First-principles data

Q: What does r2SCAN+rVV10 give for Cs2NaInBr4 [P2/m]?
A: The ⟨V_Bader⟩(Cs) is 39.8 Å³, the ⟨V_Bader⟩(Na) is 10.9 Å³, the ⟨V_Bader⟩(In) is 32.1 Å³ and the ⟨V_Bader⟩(Br) is 44.9 Å³.

Q: What does r2SCAN give for monoclinic Tl2Cu2ZrSe4 [C2/m, no. 12]?
A: The ⟨V_Bader⟩(Tl) is 29.6 Å³, the ⟨V_Bader⟩(Cu) is 13.3 Å³, the ⟨V_Bader⟩(Zr) is 13.7 Å³ and the ⟨V_Bader⟩(Se) is 28.3 Å³.

Q: What does r2SCAN give for orthorhombic Sr3Pd2Ag3 [Cmcm, no. 63]?
A: The ⟨V_Bader⟩(Sr) is 20.6 Å³, the ⟨V_Bader⟩(Pd) is 28.6 Å³ and the ⟨V_Bader⟩(Ag) is 29.1 Å³.

Task: estimate the r2SCAN+rVV10 result for orthorhombic Ba2BiMgSe5 [Cmc2_1, no. 36].
Answer: ⟨V_Bader⟩(Ba) 27.0 Å³, ⟨V_Bader⟩(Bi) 23.6 Å³, ⟨V_Bader⟩(Mg) 6.8 Å³ and ⟨V_Bader⟩(Se) 36.5 Å³

Q: What does r2SCAN+rVV10 give for monoclinic C8H6O2 [P2_1/c, no. 14]?
A: The ⟨V_Bader⟩(C) is 9.7 Å³, the ⟨V_Bader⟩(H) is 5.8 Å³ and the ⟨V_Bader⟩(O) is 18.2 Å³.

Q: What does r2SCAN give for cubic LiCeNi4 [F-43m, no. 216]?
A: The ⟨V_Bader⟩(Li) is 3.4 Å³, the ⟨V_Bader⟩(Ce) is 19.0 Å³ and the ⟨V_Bader⟩(Ni) is 14.7 Å³.

Task: estimate the r2SCAN result for LiU2PuS4 [P2/m].
Answer: ⟨V_Bader⟩(Li) 4.0 Å³, ⟨V_Bader⟩(U) 21.4 Å³, ⟨V_Bader⟩(Pu) 20.7 Å³ and ⟨V_Bader⟩(S) 26.6 Å³

Task: estimate the r2SCAN result for Ca2C2H [C2/c].
Answer: ⟨V_Bader⟩(Ca) 15.0 Å³, ⟨V_Bader⟩(C) 19.1 Å³ and ⟨V_Bader⟩(H) 17.8 Å³

Q: What does r2SCAN give for orthorhombic V3Cr3B8 [Pmm2, no. 25]?
A: The ⟨V_Bader⟩(V) is 8.0 Å³, the ⟨V_Bader⟩(Cr) is 9.0 Å³ and the ⟨V_Bader⟩(B) is 7.9 Å³.

Q: What does r2SCAN give for rhombohedral Rb2Sn2O3 [R-3m, no. 166]?
A: The ⟨V_Bader⟩(Rb) is 26.8 Å³, the ⟨V_Bader⟩(Sn) is 29.5 Å³ and the ⟨V_Bader⟩(O) is 16.9 Å³.

Q: What does r2SCAN+U+rVV10 give for monoclinic K3Mn2Cl9 [C2/c, no. 15]?
A: The ⟨V_Bader⟩(K) is 21.8 Å³, the ⟨V_Bader⟩(Mn) is 9.6 Å³ and the ⟨V_Bader⟩(Cl) is 30.4 Å³.

Task: estimate the r2SCAN result for tetragonal BaZnPF [P4/nmm, no. 129].
Answer: ⟨V_Bader⟩(Ba) 24.4 Å³, ⟨V_Bader⟩(Zn) 13.8 Å³, ⟨V_Bader⟩(P) 28.6 Å³ and ⟨V_Bader⟩(F) 14.6 Å³

Q: What does r2SCAN give for tetragonal CaLa2Cu2O7 [I4/mmm, no. 139]?
A: The ⟨V_Bader⟩(Ca) is 12.3 Å³, the ⟨V_Bader⟩(La) is 17.6 Å³, the ⟨V_Bader⟩(Cu) is 7.1 Å³ and the ⟨V_Bader⟩(O) is 12.2 Å³.

Q: What does r2SCAN give for cubic Mo6ZnSi [Pm-3, no. 200]?
A: The ⟨V_Bader⟩(Mo) is 15.1 Å³, the ⟨V_Bader⟩(Zn) is 12.3 Å³ and the ⟨V_Bader⟩(Si) is 14.9 Å³.

Q: What does r2SCAN give for orthorhombic CeRu2CP [Cmcm, no. 63]?
A: The ⟨V_Bader⟩(Ce) is 17.9 Å³, the ⟨V_Bader⟩(Ru) is 15.5 Å³, the ⟨V_Bader⟩(C) is 11.2 Å³ and the ⟨V_Bader⟩(P) is 15.3 Å³.

Q: What does r2SCAN give for Na2YInO4 [P2/m]?
A: The ⟨V_Bader⟩(Na) is 8.2 Å³, the ⟨V_Bader⟩(Y) is 12.1 Å³, the ⟨V_Bader⟩(In) is 12.3 Å³ and the ⟨V_Bader⟩(O) is 15.9 Å³.

Task: estimate the r2SCAN result for CoIr [Cm].
Answer: ⟨V_Bader⟩(Co) 10.0 Å³ and ⟨V_Bader⟩(Ir) 15.5 Å³

Task: estimate the r2SCAN result for tetragonal Sr2Au4SnSi3 [P-4m2, no. 115].
Answer: ⟨V_Bader⟩(Sr) 18.2 Å³, ⟨V_Bader⟩(Au) 25.4 Å³, ⟨V_Bader⟩(Sn) 21.9 Å³ and ⟨V_Bader⟩(Si) 17.4 Å³

Task: estimate the r2SCAN result for monoclinic Pd3PtAu [P2_1/c, no. 14].
Answer: ⟨V_Bader⟩(Pd) 14.6 Å³, ⟨V_Bader⟩(Pt) 16.8 Å³ and ⟨V_Bader⟩(Au) 16.8 Å³

Task: estimate the r2SCAN result for hexagonal Y2(SeO3)3 [P6_3/m, no. 176].
Answer: ⟨V_Bader⟩(Y) 13.1 Å³, ⟨V_Bader⟩(Se) 19.4 Å³ and ⟨V_Bader⟩(O) 18.3 Å³

Task: estimate the r2SCAN result for tetragonal Ca2MgNi4Ge3 [P-4m2, no. 115].
Answer: ⟨V_Bader⟩(Ca) 13.2 Å³, ⟨V_Bader⟩(Mg) 6.3 Å³, ⟨V_Bader⟩(Ni) 17.7 Å³ and ⟨V_Bader⟩(Ge) 20.7 Å³

Q: What does r2SCAN+U+rVV10 give for monoclinic RbK2Cu2Cl6 [C2/m, no. 12]?
A: The ⟨V_Bader⟩(Rb) is 28.1 Å³, the ⟨V_Bader⟩(K) is 20.8 Å³, the ⟨V_Bader⟩(Cu) is 14.7 Å³ and the ⟨V_Bader⟩(Cl) is 33.2 Å³.

Q: What does r2SCAN+rVV10 give for tetragonal Bi2Cu2InO4S2 [I4/mmm, no. 139]?
A: The ⟨V_Bader⟩(Bi) is 19.4 Å³, the ⟨V_Bader⟩(Cu) is 11.8 Å³, the ⟨V_Bader⟩(In) is 11.5 Å³, the ⟨V_Bader⟩(O) is 12.4 Å³ and the ⟨V_Bader⟩(S) is 22.5 Å³.

Q: What does r2SCAN give for Sc3Cu2 [P4/mbm]?
A: The ⟨V_Bader⟩(Sc) is 14.2 Å³ and the ⟨V_Bader⟩(Cu) is 26.1 Å³.